First-principles data

Q: What does HSE06 give for CsCl-type AuCs [Pm-3m]?
A: The calculated band gap is 1.3 eV.
In the lab, AuCs (Pm-3m) shows an optical gap of 2.5 eV (strong excitonic absorption threshold, weaker absorption at lower energies, optical absorption).

Task: estimate the RPBE result for hambergite (Be2BO4H).
Answer: calculated band gap 5.9 eV

Task: estimate the HISS result for DyAs [Fm-3m] (on the r2SCAN structure) (remark: 4f levels left out).
Answer: calculated band gap 0.0 eV

Q: What does HISS give for AgTe [Pnma] (on the r2SCAN+rVV10 structure)?
A: The calculated band gap is 1.1 eV.
In the lab, it shows a band gap of 0.73 eV (orthorhombic).